We ran GGA-PBEsol on orthorhombic La₂InGe (Amm2, no. 38) (remark: without LO-TO splitting) and found that its ω_max(Γ) is 171 cm⁻¹. We ran GGA-PBEsol on monoclinic CdHg₂S₂Se (C2, no. 5) (remark: doubtful) and found that its mean electronic dielectric constant ε_∞ is 9.669 and its long-wavelength index of refraction (isotropic average) is 3.110. When orthorhombic BaSrNi₂Si₂ (Imma, no. 74) is calculated with HSE, the average volume per atom is 25.3 Å^3/atom. We ran GGA-PBEsol on rhombohedral LiRhS₂ (R3̄m, no. 166) and found that its average volume per atom is 15.6 Å^3/atom. When Sc2AsTe (P63/mmc) (-3% biaxial strain in the (0001) plane, other dimensions held) is calculated with PET-OMat-S (machine-learned potential), the lowest optical phonon frequency at Γ (imaginary shown as negative) is 84.72 cm⁻¹. When orthorhombic ZrSi₂C₃ (Imm2, no. 44) is calculated with HSE, the computed direct gap E_g,dir is 1.087 eV. We ran r²SCAN+rVV10 on orthorhombic FrNiH (Cmcm, no. 63) and found that its average volume per atom is 23.5 Å^3/atom. We ran HSE on orthorhombic InBPAs (Pmm2, no. 25) and found that its near-Fermi-level density of states (DOS, window half-width ≈ 0.2 eV) is 0.175 states/eV per atom.